Q: What does LDA give for wurtzite ZnO with Be on 25% of the cation sites ((0001) film at +1% biaxial strain, one quasi-random Zn36Be12O48 cell, uniform polarization reversal through the layered hexagonal structure) (remark: not checked against measurements)?
A: The switching barrier E$_b$ is 226.5 meV per formula unit, the relative energy of the reversed state (initial state = 0, dopants not redistributed) is -2.5 meV per formula unit and the c-axis spontaneous polarization, half the polarization change on switching is 91.2 μC/cm2.

Task: estimate the PBEsol result for wurtzite AlN co-doped with Be (8.33% of cation sites) and Zr (8.33% of cation sites) (zero stress, single Al$_{40}$Be$_4$Zr$_4$N$_{48}$ SQS, homogeneous polarization switching via the nonpolar h-BN-like phase) (remark: not checked against measurements).
Answer: switching barrier E$_b$ 145.4 meV per formula unit, relative energy of the reversed state (initial state = 0, dopants not redistributed) -5.1 meV per formula unit and c-axis spontaneous polarization, half the polarization change on switching 125.2 μC/cm2

Q: What does r2SCAN give for wurtzite AlN with Mg on 8.33% of the cation sites and Zr on 8.33% of the cation sites ((0001) film at +2% biaxial strain, one quasi-random Al40Mg4Zr4N48 cell, uniform polarization reversal through the layered hexagonal structure) (remark: not checked against measurements)?
A: The switching barrier E$_b$ is 201.9 meV per formula unit, the relative energy of the reversed state (initial state = 0, dopants not redistributed) is 0.8 meV per formula unit and the c-axis spontaneous polarization, half the polarization change on switching is 112.9 μC/cm2.

Q: What does r²SCAN+rVV10 give for polar orthorhombic (Pca21) ZrO2 with Be on 3.12% of the cation sites and compensating vacancies on 1.56% of the O sites ((111) film at +2% biaxial strain, one quasi-random Zr31BeO63 cell, uniform polarization reversal through the tetragonal structure) (remark: not checked against measurements)?
A: The switching barrier E$_b$ is 29.9 meV per formula unit, the relative energy of the reversed state (initial state = 0, dopants not redistributed) is 14.2 meV per formula unit, the c-axis spontaneous polarization, half the polarization change on switching is 41.8 μC/cm2 and the OOP spontaneous polarization is 23.9 μC/cm2.

Q: What does r2SCAN give for Hf$_{0.5}$Zr$_{0.5}$O$_2$ (polar orthorhombic, No. 29) doped with Y and Ta on 6.25% and 6.25% of the cation sites respectively ((001) film, -2% biaxial strain, Hf$_{14}$Zr$_{14}$Y$_2$Ta$_2$O$_{64}$ SQS cell, homogeneous polarization switching with polar and spacer layers interchanged) (remark: not checked against measurements)?
A: The switching barrier E$_b$ is 56.2 meV per formula unit, the relative energy of the reversed state (initial state = 0, dopants not redistributed) is -2.4 meV per formula unit and the c-axis spontaneous polarization, half the polarization change on switching is 57.9 μC/cm2.

Task: estimate the r2SCAN result for polar orthorhombic HfO$_2$ (space group Pca2_1) with 6.25% of the cations replaced by Y and 3.12% of the anions replaced by H (fully relaxed at zero stress, one Hf$_{30}$Y$_2$O$_{62}$H$_2$ special quasirandom structure, uniform switching path that exchanges the polar and spacer layers) (remark: not checked against measurements; another path to the same state is lower).
Answer: switching barrier E$_b$ 73.0 meV per formula unit

Q: What does HSE06 on r²SCAN+rVV10 geometries give for polar orthorhombic (Pca21) HfO2 with Gd on 6.25% of the cation sites and F on 3.12% of the anion sites (stress-free, one quasi-random Hf30Gd2O62F2 cell, uniform polarization reversal with oxygen crossing the cation planes, through Pbcm) (remark: not checked against measurements)?
A: The switching barrier E$_b$ is 197.8 meV per formula unit.

Task: estimate the r2SCAN result for the polar Pca2₁ phase of ZrO$_2$ with 6.25 cat.% Ho and compensating vacancies on 1.56% of O sites (σ = 0, Zr$_{30}$Ho$_2$O$_{63}$ SQS (one configuration), lowest path found for P reversal of 32 f.u., no constraint on the path) (remark: not checked against measurements).
Answer: switching barrier E$_b$ 27.9 meV per formula unit

Task: estimate the HSE06 on r²SCAN+rVV10 geometries result for HfO$_2$ (polar orthorhombic, No. 29) doped with Y and Ta on 6.25% and 6.25% of the cation sites respectively ((001) film under -2% biaxial strain, one quasirandom Hf$_{28}$Y$_2$Ta$_2$O$_{64}$ supercell, lowest of the unconstrained polarization-reversal paths found, 32 f.u. reversed) (remark: not checked against measurements; the path passes a structure below both polar states).
Answer: switching barrier E$_b$ 35.7 meV per formula unit

Q: What does r2SCAN give for wurtzite AlN with Zn on 12.5% of the cation sites and Sn on 12.5% of the cation sites (stress-free, one quasi-random Al36Zn6Sn6N48 cell, uniform polarization reversal through the layered hexagonal structure) (remark: not checked against measurements)?
A: The switching barrier E$_b$ is 281.4 meV per formula unit, the relative energy of the reversed state (initial state = 0, dopants not redistributed) is -6.6 meV per formula unit and the c-axis spontaneous polarization, half the polarization change on switching is 129.9 μC/cm2.

Q: What does LDA give for polar orthorhombic (Pca21) HfO2 with Mg on 6.25% of the cation sites and compensating vacancies on 3.12% of the O sites ((111) film at 0% biaxial strain, one quasi-random Hf30Mg2O62 cell, uniform polarization reversal through the tetragonal structure) (remark: not checked against measurements; the tetragonal structure is distorted)?
A: The switching barrier E$_b$ is 42.7 meV per formula unit, the relative energy of the reversed state (initial state = 0, dopants not redistributed) is 3.7 meV per formula unit and the c-axis spontaneous polarization, half the polarization change on switching is 48.8 μC/cm2.

Q: What does HSE06 on r²SCAN+rVV10 geometries give for the polar Pca2₁ phase of HfO$_2$ with 6.25 cat.% Y and compensating vacancies on 1.56% of O sites ((001) film under 0% biaxial strain, one quasirandom Hf$_{30}$Y$_2$O$_{63}$ supercell, lowest of the unconstrained polarization-reversal paths found, 32 f.u. reversed) (remark: not checked against measurements; the path passes a structure below both polar states)?
A: The switching barrier E$_b$ is 35.0 meV per formula unit.